DFT results

Compound & Space group & Method & Mean atomic volume [Å3/atom] \\
\hline
NiScSi₂ & Cmcm, No. 63 & DFT-r2SCAN & 15 \\